When hexagonal Ga₂Pt₄TaSc [P6̄m2] is calculated with MACE-MPA-0 (machine-learned potential) (remark: without LO-TO splitting), the highest-frequency Γ mode without LO–TO splitting is 220 cm^-1.